Computed values

| Compound | Symmetry | Theory | Result |
|---|---|---|---|
| orthorhombic BaLaAl2Ge | Cmcm, no. 63 | DFT (r2SCAN) | occupation n_5p per Ba atom 5.9; occupied Ba 5p band center relative to the Fermi level -14.04 eV; occupation n_5d per La atom 2.2; occupied La 5d band center relative to the Fermi level -1.52 eV; occupation n_4f per La atom 0.1; occupied La 4f band center relative to the Fermi level -1.36 eV |
| La6CBi2N | Fm-3m | r2SCAN+rVV10 | DOS at EF with SOC 0.74 per eV per atom |